First-principles data

With r2SCAN+rVV10, we obtain for Rh/Rh(2 ML)/Ru(0001) (single adatom, pseudomorphic film) (remark: this method missed its lab check on metal adatoms; the program warned about an electronic state; functionals disagree on its spin; the slab's magnetism may be an artefact; the added element's arrangement is assumed) an adsorption energy from the free atom (negative if bound) of -4.387 eV.

With DFT-PBEsol, we obtain for a single molybdenum adatom on a bare InP(110) surface (remark: the same calculation in r2SCAN+rVV10 missed its lab check on metal adatoms; the adatom is metastable, as it's lower once it enters or rearranges the surface; it lies within the top layers, so is no ordinary adatom; functionals disagree on its spin) an adsorption energy from the free atom (negative if bound) of -3.909 eV.

Calculations on a Cr monomer on the bare TiN(111) surface with Ti termination with r2SCAN+rVV10 (remark: this method missed its lab check on metal adatoms; the program warned about an electronic state; the slab's magnetism may be an artefact) yield an adsorption energy from the free atom (negative if bound) of -3.073 eV.

Calculations on a Rh adatom on Ta(100) with RPBE (remark: the same calculation in r2SCAN+rVV10 missed its lab check on metal adatoms) yield an adsorption energy from the free atom (negative if bound) of -6.657 eV.

Calculations on a lone Cu adatom on an Ir-doped Cu(111) surface (1/4 of top-layer sites substituted) with DFT-PBEsol (remark: the same calculation in r2SCAN+rVV10 missed its lab check on metal adatoms; the added element's arrangement is assumed) yield an adsorption energy from the free atom (negative if bound) of -3.272 eV.

Calculations on a single Ru adatom on Co(0001) with 0.25 ML Sn substituted into the top layer with RPBE (remark: the same calculation in r2SCAN+rVV10 missed its lab check on metal adatoms; the added element's arrangement is assumed) yield an adsorption energy from the free atom (negative if bound) of -4.251 eV.

With DFT-PBEsol, we obtain for a single Rh atom adsorbed on a pseudomorphic Cu single layer on Rh(111) (remark: the same calculation in r2SCAN+rVV10 missed its lab check on metal adatoms; the added element's arrangement is assumed) an adsorption energy from the free atom (negative if bound) of -4.470 eV.

Calculations on a single copper adatom on one pseudomorphic layer of Cu on W(110) with DFT-PBEsol (remark: the same calculation in r2SCAN+rVV10 missed its lab check on metal adatoms; the added element's arrangement is assumed) yield an adsorption energy from the free atom (negative if bound) of -3.424 eV.

Calculations on a single molybdenum adatom on a bare GaN(101̄0) surface with HSE06+D3(BJ)//r2SCAN+rVV10 (remark: the same calculation in r2SCAN+rVV10 missed its lab check on metal adatoms; the adatom is metastable, as it's lower once it enters or rearranges the surface) yield an adsorption energy from the free atom (negative if bound) of -2.581 eV.

Calculations on a single Mg adatom on bare α-quartz SiO2(0001), closed by siloxane bridges with r2SCAN+rVV10 (remark: this method missed its lab check on metal adatoms) yield an adsorption energy from the free atom (negative if bound) of -0.105 eV.

With DFT-PBEsol, we obtain for a Rh adatom on Mo(100) (remark: the same calculation in r2SCAN+rVV10 missed its lab check on metal adatoms) an adsorption energy from the free atom (negative if bound) of -7.057 eV.

With r2SCAN+rVV10, we obtain for a single Pd adatom on Pd(100) (remark: this method missed its lab check on metal adatoms; the slab's magnetism may be an artefact) an adsorption energy from the free atom (negative if bound) of -3.782 eV.

Calculations on the Cu adatom on pseudomorphic 2 ML Pt/Ir(111) with DFT-PBEsol (remark: the same calculation in r2SCAN+rVV10 missed its lab check on metal adatoms; the added element's arrangement is assumed) yield an adsorption energy from the free atom (negative if bound) of -3.486 eV.

Calculations on a lone platinum adatom on monolayer MoS₂ with HSE06+D3(BJ)//r2SCAN+rVV10 (remark: the same calculation in r2SCAN+rVV10 missed its lab check on metal adatoms) yield an adsorption energy from the free atom (negative if bound) of -2.999 eV.

With DFT-PBEsol, we obtain for a Co adatom on Au(111) (remark: the same calculation in r2SCAN+rVV10 missed its lab check on metal adatoms) an adsorption energy from the free atom (negative if bound) of -3.312 eV.

Calculations on a lone cobalt adatom on the graphene surface with rev-vdW-DF2 (remark: the same calculation in r2SCAN+rVV10 missed its lab check on metal adatoms; functionals disagree on its spin) yield an adsorption energy from the free atom (negative if bound) of -1.155 eV.

Calculations on a single nitrogen adatom on the clean tantalum-terminated (0001) surface of θ-TaN with r2SCAN+rVV10 (remark: not checked against measurements; the program warned about an electronic state; the slab's magnetism may be an artefact) yield an adsorption energy from the free atom (negative if bound) of -7.728 eV.

With RPBE, we obtain for a single N adatom on Ti(0001) (remark: not checked against measurements) an adsorption energy from the free atom (negative if bound) of -7.647 eV.

Calculations on a single Cu adatom on Ni(111) with r2SCAN+rVV10 (remark: this method missed its lab check on metal adatoms) yield an adsorption energy from the free atom (negative if bound) of -3.356 eV.

With HSE06+D3(BJ)//r2SCAN+rVV10, we obtain for a single Ru adatom on monolayer 1T-HfS2 (remark: the same calculation in r2SCAN+rVV10 missed its lab check on metal adatoms) an adsorption energy from the free atom (negative if bound) of -4.254 eV.

Calculations on a single Zn adatom on Si(111), with one H on each top Si atom with DFT-PBEsol (remark: the same calculation in r2SCAN+rVV10 missed its lab check on metal adatoms) yield an adsorption energy from the free atom (negative if bound) of -0.082 eV.

With r2SCAN+rVV10, we obtain for a Co adatom on Pt(111) (remark: this method missed its lab check on metal adatoms; the program warned about an electronic state) an adsorption energy from the free atom (negative if bound) of -4.154 eV.

With r2SCAN+rVV10, we obtain for a single F adatom on bare tetragonal W2N(001), of the β-Mo2N type (remark: not checked against measurements; the slab's magnetism may be an artefact; the surface is metastable, as it has a lower form) an adsorption energy from the free atom (negative if bound) of -5.654 eV.

With r2SCAN+rVV10, we obtain for an isolated Si adatom on clean β-Mo₂N(001) (remark: not checked against measurements; the slab's magnetism may be an artefact) an adsorption energy from the free atom (negative if bound) of -5.811 eV.